crystal  symmetry  system  functional  result
MgPb3  Pm-3m, No. 221  -  MACE-MPA-0 (machine-learned potential)  min. optical phonon freq. at Γ (imag. as negative) 42.25 cm^-1
ordered AlSe0.5S0.5  P-6m2, No. 187  -  LDA  min. optical phonon freq. at Γ (imag. as negative) 30.20 cm^-1
CrReS4  P2/m, No. 10  -  PET-OMat-S (machine-learned potential)  min. optical phonon freq. at Γ (imag. as negative) 148.5 cm^-1
t-tellurium  -  +1.5% biaxial strain in the (11-20) plane  PET-MAD-S 1.6+D3(BJ) (machine-learned potential)  min. optical phonon freq. at Γ (imag. as negative) 82.91 cm^-1
LiBaBi  P-62m, No. 189  +2% uniaxial strain along [0001]  PBE+D3  min. optical phonon freq. at Γ (imag. as negative) 41.87 cm^-1
KAlTe2  I4/mcm, No. 140  +1% biaxial strain in the (001) plane  PBEsol  min. optical phonon freq. at Γ (imag. as negative) 57.77 cm^-1; mean high-frequency relative permittivity 6.536; n_avg (long-wavelength limit, mean over directions) 2.557
cubic trilithium bismuthide  Fm-3m, No. 225  +2.4% biaxial strain in the (001) plane, other dimensions held  PBE  min. optical phonon freq. at Γ (imag. as negative) 138.6 cm^-1
Ca3PSb  Pmm2  -1.5% biaxial strain in the (010) plane  PET-MAD-S 1.6 (machine-learned potential)  min. optical phonon freq. at Γ (imag. as negative) 77.84 cm^-1
AgNiSn2  P-3m1, No. 164  -  PBEsol  min. optical phonon freq. at Γ (imag. as negative) 111.1 cm^-1
YC6  P6_3/mmc, No. 194  -  MACE-MPA-0 (machine-learned potential)  min. optical phonon freq. at Γ (imag. as negative) 62.16 cm^-1
BiSbSe2Te  R3m, No. 160  -  optB88-vdW  min. optical phonon freq. at Γ (imag. as negative) 43.21 cm^-1
3R-tungsten(IV) sulfide  -  +2% biaxial strain in the (10-10) plane, other dimensions held  PBE+D3(BJ)  min. optical phonon freq. at Γ (imag. as negative) 289.1 cm^-1
ordered Sn0.25Si0.75O2  Cmmm, No. 65  +2.4% uniaxial strain along [100]  PBEsol  min. optical phonon freq. at Γ (imag. as negative) 183.9 cm^-1; mean high-frequency relative permittivity 3.765; n_avg (long-wavelength limit, mean over directions) 1.940
Rh2O3  R-3c  +3% biaxial strain in the (0001) plane, other dimensions held  PBE  min. optical phonon freq. at Γ (imag. as negative) 174.5 cm^-1
YHfZr2  P3m1  -  MACE-MPA-0 (machine-learned potential)  min. optical phonon freq. at Γ (imag. as negative) 20.34 cm^-1
GaAlAsSb  R3m, No. 160  -  SevenNet-l3i5+D3(BJ) (machine-learned potential)  min. optical phonon freq. at Γ (imag. as negative) 59.03 cm^-1